- PaCl₄ (protactinium(IV) chloride) (space group #141), (001) slab, 11.2 Å slab: HSE06 hybrid DFT maximum local spin moment 0.908 Bohr magnetons
- AgAl3In2Se8 (space group P-4): PBE0 calculated band gap Eg 2.21 eV
- GdNi₄As₂ (space group #136): DFT (PBEsol) lowest zone-center optical phonon frequency (negative if imaginary) 94.90 cm^-1
- ordered Hf₀.₅Zr₁.₅S₃ (space group #12): DFT (PBEsol) mean atomic volume 19.5 Å³ per atom
- CoPTe(100) surface (space group #31), 5.4 Å slab: DFT (PBEsol) calculated band gap Eg 0.00 eV
- Hf₈C₃N₃ (space group #2), neutral Hf vacancy (site 2 of 5), supercell size: 28 atoms, reference: pure elements: MS1 (remark: doubtful: it includes the strain energy of another functional's geometry) ΔEf 3.25 eV
- Rb4CdBr6 (space group R-3c), Ba substituting for Rb (6-fold site), 1 in 16: DFT (PBEsol) calculated maximum bandgap in the neighbourhood of the Fermi energy 3.088 eV, calculated energy gap between occupied and unoccupied states 0.000 eV
- Rb2CdFCl3 (space group Immm), (010) surface, 12.9 Å film: r2SCAN meta-GGA surface energy σ 0.24 J/m2
- Ga₄N₃P(11-20) surface (space group #160), 5.0 Å slab: r2SCAN meta-GGA electron affinity (EA) 4.25 eV
- BaCaMnTe₃ (space group #63): DFT (PBEsol) (remark: not the ground state) maximum local spin moment 4.200 Bohr magnetons
- Au₃Cu₁₃ (space group #38), Ga substituting for Au (next to 2 Au and 10 Cu), 1 of 6 replaced: BEEF-vdW density of electronic states g(E) within roughly 0.4 eV on either side of the Fermi level 0.283 states/eV per atom
- Mg₃RuPd₂Sn₃ (space group #189), Bi substituting for Sn, 1 of 9 replaced: optB88-vdW (remark: doubtful: it includes the strain energy of another functional's geometry) substitution energy 0.51 eV
- PtAu₃ (space group #25): HSE06 hybrid DFT density of electronic states g(E) within roughly 0.4 eV on either side of the Fermi level 0.316 states/eV per atom
- Ca₄PtAu(101) surface (space group #123), 16.2 Å slab: r2SCAN meta-GGA electron work function 2.68 eV
- NbNi₂Sn (space group #225): DFT (PBEsol) density of electronic states g(E) within roughly 0.4 eV on either side of the Fermi level 0.717 states/eV per atom
- Pt2Si (space group P31m), Au substituting for Pt (11-fold site), 1 in 18: SevenNet-l3i5 (machine-learned potential) substitution energy 0.65 eV
- ordered In₀.₅Ga₀.₅Se (space group #25), Ge substituting for Ga (site 2 of 2), 1 of 8 replaced: DFT-LDA (remark: doubtful: it includes the strain energy of another functional's geometry) substitution energy 1.46 eV
- CoAg₂Cu₃(10-10) surface (space group #164), 9.2 Å slab: DFT (PBEsol) density of electronic states g(E) within roughly 0.2 eV on either side of the Fermi level 0.590 states/eV per atom, spin polarization P close to the Fermi level -47.52 %, maximum local spin moment 1.677 Bohr magnetons
- Pd₉NiSn₂ (space group #123): PET-OMat-S (machine-learned potential) (remark: not the ground state) bulk modulus K 151 GPa
- InGaTe₃(100) surface (space group #5), 6.4 Å slab: HISS+SOC calculated smallest direct gap 1.305 eV
- TiNiCuZn (space group #216), Fe substituting for Cu, 1 of 8 replaced: r2SCAN meta-GGA cell length a 5.863 Å, average bond length at the dopant site (8 nearest neighbors) 2.505 Å, change in average atomic volume -0.630 %
- ZrAg4, (001) film, about 14 Å thick ({110} on the underlying cubic axes), with Au for the outermost Ag: r2SCAN meta-GGA density of electronic states g(E) within roughly 0.2 eV on either side of the Fermi level 0.419 states/eV per atom
- GaBNP, neutral N vacancy in a sheet, 32-atom cell: PBEsol+D3 total spin moment per cell 1 Bohr magnetons, maximum local spin moment 0.575 Bohr magnetons
- Cd₃Se₂Te(010) surface (space group #44), 13.2 Å slab: HISS calculated band gap Eg 2.08 eV